Simulation summary

compound  case  method  remark  quadrupole coupling C_Q of ¹⁷O [MHz]
amorphous-phase InGaZnO4  O atom (bonded to 4 In; 3.32 Å from the defect) at an O vacancy holding two H (charge 0; as two H on metals; the missing O was bonded to 3 In and 1 Zn; nearest metals In at 2.1 Å, In at 2.3 Å, Zn at 2.3 Å, In at 2.4 Å and Zn at 2.9 Å)  LAK on r2SCAN geometries  such values missed their lab check; a learned potential made the glass; includes a lasting rearrangement of the glass  1.79